First-principles data

With r2SCAN+rVV10 with HSE06 band edges, we obtain for Fddd RuAl2(001) on Fm-3m CaO(100) a valence offset (film less substrate) of 3.50 eV and a conduction offset (film less substrate) of -1.22 eV.
Calculations on Fd-3m C(100) on Fd-3m ZnAl2S4(100) with r2SCAN+rVV10 yield a work of separation of 1.88 J/m², a shortest distance across of 1.90 Å and an interface dipole of -0.307 eV.
With a dielectric-dependent hybrid with spin–orbit coupling, we obtain for β-Al1.25In0.5Ga0.25O3/β-Al0.5Ga1.5O3 on β-Ga2O3(010) an electron barrier from the first layer into the second of 0.0629 eV, a calculated first layer's gap of 5.59 eV and a calculated second layer's gap of 5.44 eV.
Calculations on Cd0.25Mg0.75S0.4375Se0.5625/Hg0.25Mg0.75Se on Hg0.25Mg0.75Se(001) with HSE06 with spin–orbit coupling yield an electron barrier from the first layer into the second of -0.484 eV and a calculated second layer's gap of 2.11 eV.
With r2SCAN+rVV10, we obtain for the tetragonal Sm2O2Te(101)/cubic Si(110) interface, lattice match 4 a work of separation of 0.880 J/m², a shortest distance across of 1.65 Å and an interface dipole of -1.98 eV.
With HSE06 with r2SCAN's spin-orbit shift, we obtain for a vertical WSi2N4/GaS heterostructure of monolayers a calculated lower sheet's gap of 3.30 eV and a calculated upper sheet's gap of 2.73 eV.
With r2SCAN+rVV10, we obtain for the cubic Pb(111)/cubic Rb2SnCl6(111) interface (remark: this method failed a lab check: work of separation) a work of separation of 0.291 J/m².
With r2SCAN+rVV10, we obtain for I4/mmm Sr4As2O(101) on R-3c Al2O3(0001) a work of separation of 2.20 J/m², a shortest distance across of 1.76 Å and an interface dipole of -2.39 eV.
With r2SCAN+rVV10 with HSE06 band edges, we obtain for Pt(111) deposited on tetragonal zirconia-structured ZrO2(101) an electron barrier of 2.64 eV.
With r2SCAN with HSE06 band edges, we obtain for ZrSi deposited on BAs(001) (remark: this method failed a lab check: a barrier's change between two contacts on one III–V crystal; this method failed a lab check: a barrier's change between two nitrides or other such compounds on Si or Ge) an electron barrier of 1.15 eV and a hole barrier of 0.608 eV.
With r2SCAN+rVV10, we obtain for the orthorhombic Nb2B3(010)/rhombohedral BaSiF6(10-10) interface (remark: this method failed a lab check: work of separation) a work of separation of 0.542 J/m².
With r2SCAN+rVV10 with HSE06 band edges, we obtain for the orthorhombic SiSe2(010)/cubic ZnSe(110) heterojunction a valence offset (film less substrate) of -0.127 eV and a conduction offset (film less substrate) of 0.188 eV.